{"formula": "KNaBa2Br6", "sg": "R3", "case": "+1.5% biaxial strain in the (0001) plane, other dimensions held", "xc": "PET-OMat-S (machine-learned potential)", "strain energy E_s [meV atom⁻¹]": 1.901, "average of the two in-plane principal stresses (tension taken as positive) [GPa]": 0.469}
{"formula": "B19 TiAu", "sg": "Pmma", "case": "-3% biaxial strain in the (100) plane, other dimensions held", "xc": "DFT-LDA", "remark": "doubtful", "strain energy E_s [meV atom⁻¹]": 41.09, "average of the two in-plane principal stresses (tension taken as positive) [GPa]": -14.47}
{"formula": "MgZnHgO3", "sg": "#10", "case": "+2% uniaxial strain along [001]", "xc": "WC", "strain energy E_s [meV atom⁻¹]": 1.326, "uniaxial stress (+ tensile, − compressive) [GPa]": 2.180}
{"formula": "dialuminum triselenide (Al2Se3)", "sg": "#9", "case": "-2% biaxial strain in the (001) plane", "xc": "r2SCAN+rVV10", "strain energy E_s [meV atom⁻¹]": 5.367, "average of the two in-plane principal stresses (tension taken as positive) [GPa]": -1.855}
{"formula": "InGa4P5", "sg": "#160", "case": "-2% uniaxial strain along [0001]", "xc": "GFN1-xTB (tight binding)", "strain energy E_s [meV atom⁻¹]": 3.543, "uniaxial stress (+ tensile, − compressive) [GPa]": -2.469}
{"formula": "Ga4BAs5", "sg": "#119", "case": "+2% uniaxial strain along [100], other dimensions held", "xc": "DFT (r2SCAN)", "strain energy E_s [meV atom⁻¹]": 3.958, "uniaxial stress (+ tensile, − compressive) [GPa]": 2.983}
{"formula": "alpha-elemental tin", "case": "+2% biaxial strain in the (111) plane", "xc": "GFN1-xTB (tight binding)", "strain energy E_s [meV atom⁻¹]": 8.579, "average of the two in-plane principal stresses (tension taken as positive) [GPa]": 1.834}
{"formula": "barium calcium tantalate (Ba3CaTa2O9)", "sg": "#164", "case": "+4.5% shear strain between [1-100] and [11-20]", "xc": "BEEF-vdW", "strain energy E_s [meV atom⁻¹]": 7.234, "shear stress [GPa]": 3.382}
{"formula": "BaAu2O4", "sg": "I41/a", "case": "+2.4% uniaxial strain along [001]", "xc": "BEEF-vdW", "strain energy E_s [meV atom⁻¹]": 4.061, "uniaxial stress (+ tensile, − compressive) [GPa]": 3.473}
{"formula": "MgY4Se7", "sg": "Cm", "case": "+2% uniaxial strain along [010]", "xc": "DFT (r2SCAN)", "remark": "doubtful: the cells may differ in a second way, such as a distortion that only some of them made, so their differences needn't come from the stated change", "strain energy E_s [meV atom⁻¹]": 3.948, "uniaxial stress (+ tensile, − compressive) [GPa]": 2.263}
{"formula": "Cs2HfCl4Br2", "sg": "C2/m", "case": "+1% biaxial strain in the (100) plane", "xc": "optB88-vdW", "strain energy E_s [meV atom⁻¹]": 0.639, "average of the two in-plane principal stresses (tension taken as positive) [GPa]": 0.314}
{"formula": "CdZn3Se4", "sg": "#115", "case": "-0.75% biaxial strain in the (110) plane", "xc": "DFT (r2SCAN)", "strain energy E_s [meV atom⁻¹]": 0.602, "average of the two in-plane principal stresses (tension taken as positive) [GPa]": -0.538}
{"formula": "Al5C3N", "sg": "P63mc", "case": "+1% uniaxial strain along [11-20]", "xc": "DFT (r2SCAN)", "strain energy E_s [meV atom⁻¹]": 1.067, "uniaxial stress (+ tensile, − compressive) [GPa]": 3.011}
{"formula": "cesium hexafluoroaurate(V) (CsAuF6)", "sg": "#166", "case": "+0.5% biaxial strain in the (0001) plane", "xc": "r2SCAN+SOC", "strain energy E_s [meV atom⁻¹]": 0.110, "average of the two in-plane principal stresses (tension taken as positive) [GPa]": 0.189}
{"formula": "AlInGa2As3Sb", "sg": "#38", "case": "+4.5% biaxial strain in the (001) plane, other dimensions held", "xc": "DFT (PBEsol)", "strain energy E_s [meV atom⁻¹]": 38.85, "average of the two in-plane principal stresses (tension taken as positive) [GPa]": 4.904}
{"formula": "zirconium monotelluride (ZrTe)", "sg": "#129", "case": "+2.4% biaxial strain in the (001) plane, other dimensions held", "xc": "DFT-LDA", "strain energy E_s [meV atom⁻¹]": 19.37, "average of the two in-plane principal stresses (tension taken as positive) [GPa]": 5.151}
{"formula": "In2Ga2S5Se", "sg": "#5", "case": "-4.5% uniaxial strain along [100]", "xc": "DFT (r2SCAN)", "strain energy E_s [meV atom⁻¹]": 12.73, "uniaxial stress (+ tensile, − compressive) [GPa]": -4.547}
{"formula": "Mg2HfZrN4", "sg": "#10", "case": "+3.6% biaxial strain in the (010) plane, other dimensions held", "xc": "PET-OMat-S (machine-learned potential)", "strain energy E_s [meV atom⁻¹]": 38.16, "average of the two in-plane principal stresses (tension taken as positive) [GPa]": 13.73}
{"formula": "Al7P2As3Sb2", "sg": "R3m", "case": "-1.5% biaxial strain in the (10-10) plane", "xc": "PET-MAD-S 1.6 (machine-learned potential)", "strain energy E_s [meV atom⁻¹]": 4.569, "average of the two in-plane principal stresses (tension taken as positive) [GPa]": -2.053}
{"formula": "Zn2STe", "sg": "#156", "case": "+1.5% uniaxial strain along [0001]", "xc": "DFT (r2SCAN)", "strain energy E_s [meV atom⁻¹]": 1.631, "uniaxial stress (+ tensile, − compressive) [GPa]": 1.566}
{"formula": "strontium orthovanadate (Sr3V2O8)", "sg": "#166", "case": "-2.4% biaxial strain in the (0001) plane", "xc": "DFT (r2SCAN)", "strain energy E_s [meV atom⁻¹]": 7.494, "average of the two in-plane principal stresses (tension taken as positive) [GPa]": -3.710}
{"formula": "3C-carborundum", "case": "+3% biaxial strain in the (111) plane", "xc": "DFT (r2SCAN)", "strain energy E_s [meV atom⁻¹]": 33.44, "average of the two in-plane principal stresses (tension taken as positive) [GPa]": 16.26}
{"formula": "B19 VPt", "case": "+3% uniaxial strain along [001]", "xc": "PET-OMAD-S (machine-learned potential)", "strain energy E_s [meV atom⁻¹]": 12.67, "uniaxial stress (+ tensile, − compressive) [GPa]": 9.321}
{"formula": "wurtzite cadmium monosulfide", "sg": "#186", "case": "+1.5% biaxial strain in the (11-20) plane", "xc": "DFT-LDA", "strain energy E_s [meV atom⁻¹]": 2.866, "average of the two in-plane principal stresses (tension taken as positive) [GPa]": 1.292}